| Crystal | Space group | Functional | Mean on-site force constant Φ$_{ii}$ of Ti [N/m] | Mean on-site force constant Φ$_{ii}$ of Si [N/m] | Mean on-site force constant Φ$_{ii}$ of O [N/m] |
|---|---|---|---|---|---|
| Ti$_{3}$SiO | Cmcm | r²SCAN | 200 | 206 | 185 |